{"formula": "AuRb", "sg": "Pm-3m, No. 221", "xc": "r2SCAN", "density [g/cm³]": 6.79, "energy above competing phases [meV/atom]": 23, "experiment": "density 6.78 g/cm³ (CsCl type)"}
{"formula": "V3SiC", "sg": "Cmcm", "xc": "r2SCAN", "volume [Å³/atom]": 11.4}
{"formula": "As12BaCs11YZr5", "sg": "P1, No. 1", "xc": "r2SCAN", "electronic permittivity": 6.01, "lowest optical vibration at Γ [cm⁻¹]": 18, "highest vibration at Γ, with the longitudinal shift [cm⁻¹]": 282}
{"formula": "IrLiSnTi", "sg": "F-43m, No. 216", "xc": "r2SCAN+rVV10", "bulk modulus [GPa]": 160}